- hcp Ag (space group P63/mmc), Li substituting for Ag, 1 in 36: AM05 electronic DOS in a window of about ±0.4 eV centered on the Fermi energy 0.287 states/eV per atom
- Sr2CrO3 (space group Immm): MACE-MPA-0 (machine-learned potential) volume 15.7 Å³ per atom
- MgAu2ZnAl (space group P3m1), (11-20) surface, 4.4 Å film: r²SCAN average nearest-neighbour interatomic distance 2.595 angstrom, distance between the top and bottom atomic planes of the slab 2.438 angstrom, shortest interatomic distance d_min 2.554 angstrom
- Ta2Mo3Fe (space group R-3m): SevenNet-0 (machine-learned potential) Voigt–Reuss–Hill shear modulus 34.25 GPa, Young's modulus (Voigt–Reuss–Hill average) 97.17 GPa, stiffness matrix element C11 256.2 GPa, stiffness matrix element C12 187.6 GPa, stiffness matrix element C13 168.1 GPa, stiffness matrix element C33 233.9 GPa